Q: What does DFT-PBE give for HfSnSiGeO8 in No. 8 (remark: doubtful: the cell and its end members may not have kept one structure)?
A: The energy of mixing from HfSnGe2O8 and HfSnSi2O8 in the Cm structure is 4.381 meV/atom.